crystal	symmetry	system	method	result
tetragonal NbCu$_4$	No. 87	-	DFT-r2SCAN	mass density 8.985 g/cc; average nearest-neighbor distance 2.474 Å; cell parameter a 5.682 Å; unit-cell parameter c 3.974 Å; avg. NN distance at the Cu site (12 neighbors) 2.631 Å
LiMgIr4Sn4	Pmm2	+1.5% biaxial strain in the (001) plane	r2SCAN+rVV10	average DOS within approximately ±0.2 eV of the Fermi level 0.414 states/eV per atom